Calculated properties

| crystal | space group | system | method | remark | result | observed |
|---|---|---|---|---|---|---|
| β-germanium(IV) nitride | - | - | DFT-r2SCAN | - | computed VBM–CBM gap 2.6 eV | - |
| GeSi3C3Sn | P3m1, No. 156 | at 9 GPa | DFT-PBEsol | - | V/N 13 Å³/atom | - |
| Li4TaCo3O8 (lithium tantalum cobalt oxide) | R-3m, No. 166 | - | DFT-PBEsol | - | cell parameter a 5.823 Å; unit-cell edge length c 14.67 Å; theoretical density 5.937 g/cm³; average nearest-neighbor distance 2.026 Å; shortest Li–X distance (X in the first shell) 2.073 Å; maximum first-shell bond length around lithium 2.164 Å | - |
| GeSi7 | C2/m, No. 12 | +0.75% biaxial strain in the (010) plane | Tersoff (force field) | - | V/N 21 Å³/atom | - |
| TaHfC2 | P4/mmm | - | DFT-PBEsol | - | C13 118.6 GPa; C33 670.1 GPa; C44 189.1 GPa; ν_VRH 0.209; longitudinal sound speed in the polycrystalline material 6.534 km s⁻¹; aggregate shear-wave velocity VS 3.965 km s⁻¹ | - |
| sphalerite-type cadmium(II) telluride | - | - | PET-OMat-S (machine-learned potential) | - | isotropic shear modulus μ (Hill approximation) 12.68 GPa; modulus of elasticity (Hill average) 33.85 GPa; total energy per atom referenced to the wurtzite (B4) structure -1.65 meV per atom; ν_VRH 0.335; longitudinal sound speed in the polycrystalline material 3.055 km s⁻¹; aggregate shear-wave velocity VS 1.521 km s⁻¹ | shear modulus = 14 GPa (polycrystal, 298 K), Young's modulus = 36.5 GPa (polycrystal, 298 K, hot-pressed Irtran), Poisson's ratio = 0.41 (zincblende), longitudinal speed of sound = 3.08 km/s, transverse speed of sound = 1.7 km/s (zincblende, 300 K) |
| copper | Cmcm, No. 63 | - | DFT-PBEsol | - | density of states N(E) averaged over approximately EF ± 0.2 eV 0.294 states/eV per atom; avg. Fermi velocity vF 10.32 10⁵ m/s; total energy with respect to the I4/mmm structure 116.7 meV per atom | - |
| Pb2YNbO6 (lead yttrium niobium oxide) | Fm-3m, No. 225 | - | DFT (LDA) | - | average electron effective mass 0.27 m₀ | - |
| titania | Fm-3m, No. 225 | on the lattice of HfO2 | SCAN | - | computed VBM–CBM gap 1.4 eV | unstrained TiO2 (phase not stated): band gap = 3.3 eV |
| GaB5N3P3 | P3m1, No. 156 | at 1.5 GPa | r²SCAN+D3(BJ) | - | density of states N(E) averaged over approximately EF ± 0.4 eV 0.092 states/eV per atom | - |
| WReO6 (tungsten rhenium oxide) | P4/mmm, No. 123 | at 3 GPa | DFT (LDA) | - | V/N 13 Å³/atom | - |
| gamma-molybdenum monocarbide | - | at 6 GPa | DFT-PBE | - | dilatation ΔV/V -1.659 % | - |
| NaAu2 | Fd-3m | -0.5% biaxial strain in the (001) plane | DFT-PBEsol | - | N(EF) 0.237 states/eV per atom; average in-plane normal stress (+ tensile, − compressive) -0.494 GPa | - |
| Al3As2Sb | P3m1, No. 156 | - | PBE+D3(BJ) | - | V/N 25 Å³/atom | - |
| In2NSb | R3m | - | DFT-r2SCAN | - | cell parameter a 3.950 Å; unit-cell edge length c 21.43 Å; theoretical density 6.288 g/cm³; average nearest-neighbor distance 2.351 Å; shortest Sb–X distance (X in the first shell) 2.763 Å; maximum first-shell bond length around antimony 2.927 Å | - |
| 4Hb-tantalum(IV) selenide | - | - | DFT-PBEsol | doubtful: it includes the strain energy of another functional's geometry | E_form -0.8 eV atom⁻¹ | - |
| In2GaScN4 (indium gallium scandium nitride) | I-4, No. 82 | - | DFT-PBEsol | - | V/N 14 Å³/atom | - |
| Fe3AlH (iron aluminum hydride) | Pm-3m, No. 221 | spins alternating (111) planes | DFT-PBE | - | density of states N(E) averaged over approximately EF ± 0.4 eV 0.955 states/eV per atom; maximum spin magnetic moment on a single atom 1.571 μ_B | - |
| Sn2Ge2S3Te | - | two-dimensional crystal | SCAN | - | computed VBM–CBM gap 0.3 eV | - |
| AuAlSn2O6 (gold aluminum tin oxide) | Pmm2, No. 25 | at 5 GPa | LAK | - | computed VBM–CBM gap 0.0 eV | - |
| ZnSnO3 | R32 | - | DFT (LDA) | - | C13 126.3 GPa; C33 254.2 GPa; C44 59.84 GPa; ν_VRH 0.349; longitudinal sound speed in the polycrystalline material 6.263 km s⁻¹; aggregate shear-wave velocity VS 3.017 km s⁻¹ | - |
| Sr2ScTaO6 (strontium scandium tantalum oxide) | C2/c, No. 15 | +1.5% biaxial strain in the (001) plane, other dimensions held | MACE-MPA-0 (machine-learned potential) | - | lowest zone-center optical phonon frequency (negative if imaginary) -60.82 1/cm | - |
| Sr2ScS3F | I4mm | at 1.5 GPa | DFT-PBE | - | computed VBM–CBM gap 1.8 eV | - |
| Ge3Sc2Se3Te3 | C2/m, No. 12 | at 1 GPa | DFT-PBE | doubtful: the gap is so narrow that the bands may be inverted | average electron effective mass 0.56 m₀ | - |